DFT results

BaIr2As2 in I4/mmm by PET-MAD-S 1.6 (machine-learned potential) => volume 21 Å³/atom
GaAl2As2Sb in I-4m2, at 6 GPa by DFT-PBEsol => volume 23 Å³/atom